Computed values

1. amorphous ZnGeWOx (Zn:Ge:W = 59:21:20): r²SCAN with HSE06's shift (remark: a learned potential made the glass) calculated Tauc gap 3.91 eV, refractive index n at λ = 633 nm 1.940
2. amorphous LaSiAlOx (La:Si:Al = 50:37:13): DFT-r2SCAN (remark: a learned potential made the glass) calculated E_gap (incl. tail states) 4.47 eV
3. amorphous Al50La36Si14 oxide: DFT-HSE06 (remark: a learned potential made the glass) calculated E_gap (incl. tail states) 5.52 eV
4. amorphous Zn78Ga12Al10 oxide: DFT-r2SCAN (remark: a learned potential made the glass) ε_s 12.0
5. amorphous Sn–Ge–As–Te (15 at.% Sn, 20 at.% Ge, 30 at.% As and 35 at.% Te): r²SCAN with HSE06's shift (remark: a learned potential made the glass; this method failed a lab check: Tauc gap, between like materials) calculated Tauc gap 0.435 eV
6. amorphous Si0.441N0.559:H (32 at.% H, mass density 2.522 g cm⁻³): r²SCAN+rVV10 (remark: a learned potential made the glass) elastic modulus 144 GPa, average bond length 1.752 Å, formation energy -0.705 eV atom⁻¹, pressure P 3.3 GPa
7. amorphous Si–S (15 at.% Si and 85 at.% S): a learned potential density (d) 1.786 g cm⁻³, number density (ρ_N) 34.19 atoms/nm³, average CN 2.305
8. amorphous BiTiOx (Bi:Ti = 70:30): r²SCAN+rVV10 (remark: a learned potential made the glass) mass per unit volume 7.624 g cm⁻³, elastic modulus 67.9 GPa, mean coordination of the cations 5.49, average bond length 2.208 Å, formation energy -2.00 eV atom⁻¹
9. amorphous Ga–Ge–As–S (11.5 at.% Ga, 22 at.% Ge, 24 at.% As and 42.5 at.% S): a learned potential density (d) 3.741 g cm⁻³, number density (ρ_N) 40.51 atoms/nm³, average CN 2.972
10. amorphous Ge–Se–S (26 at.% Ge, 52 at.% Se and 22 at.% S): r²SCAN+rVV10 (remark: a learned potential made the glass) mass per unit volume 3.666 g cm⁻³, elastic modulus 12.9 GPa, mean coordination number (MCN) 2.52, average bond length 2.326 Å, formation energy -0.167 eV atom⁻¹
11. amorphous B–C–N (30 at.% B, 65 at.% C and 5 at.% N, mass density 2.657 g cm⁻³): r²SCAN+rVV10 (remark: a learned potential made the glass) elastic modulus 374 GPa, mean coordination number (MCN) 3.56, average bond length 1.535 Å, formation energy 0.361 eV atom⁻¹, pressure P 8.9 GPa
12. amorphous Ge43Si6Te27Se24: r²SCAN+rVV10 (remark: a learned potential made the glass) mass per unit volume 4.942 g cm⁻³, elastic modulus 27.3 GPa, mean coordination number (MCN) 2.99, average bond length 2.569 Å, formation energy -0.0390 eV atom⁻¹
13. amorphous Si59Mg41 oxide: DFT-r2SCAN (remark: a learned potential made the glass) ε_s 6.33
14. amorphous Pb50Bi20Ba10Te20 oxide: r²SCAN with HSE06's shift (remark: a learned potential made the glass) calculated Tauc gap 2.99 eV, refractive index n at λ = 633 nm 2.235
15. amorphous Zr50Bi37Ti13 oxide: r²SCAN with HSE06's shift (remark: a learned potential made the glass) calculated Tauc gap 3.83 eV, refractive index n at λ = 633 nm 2.309
16. amorphous Si38B37Na25 oxide: r²SCAN with HSE06's shift (remark: a learned potential made the glass) calculated Tauc gap 6.68 eV, refractive index n at λ = 633 nm 1.481